At the r2SCAN level, a Sr substitutional on Si in 4H-SiC (site 2a, first coordination shell 4 × C, average site–C distance 1.88 Å) shows a strontium Bader net charge at a total defect charge of +2 of 1.40 e, a strontium Bader net charge at a total defect charge of +1 of 1.38 e, a strontium Bader net charge at a total defect charge of 0 of 1.35 e, a strontium Bader net charge at a total defect charge of -1 of 1.32 e and a strontium Bader net charge at a total defect charge of -2 of 1.30 e.
According to r2SCAN+rVV10, a top Sr atom (originally bonded to 7 F) carrying 1 OCH3 (the surface has 1 F fewer) on SrF2(111) (1.29 nm² cell) has a Bader net atomic charge (NAC) of Sr of 1.71 e, a Q_Bader(ligands, total) of -0.83 e, a Sr atom outward displacement of 0.00 Å, a bond length from the Sr atom to its nearest bonded surface atom of 2.48 Å and a remaining surface coordination of the Sr atom, ligands excluded of 6.
At the r2SCAN+rVV10 level, a Sr substitutional on In in zinc-blende InP shows a strontium Bader net charge at a total defect charge of +1 of 1.47 e and a strontium Bader net charge at a total defect charge of -1 of 1.41 e.
At the r2SCAN level, Sr on Si's site in zinc-blende GeSi (space group F-43m) shows a strontium Bader net charge at a total defect charge of +1 of 1.31 e, a strontium Bader net charge at a total defect charge of 0 of 1.27 e, a strontium Bader net charge at a total defect charge of -1 of 1.29 e and a strontium Bader net charge at a total defect charge of -2 of 1.29 e.
According to r2SCAN, a Sr substitutional on Zn in wurtzite ZnO (space group P6₃mc) has a strontium Bader net charge at a total defect charge of 0 of 1.53 e.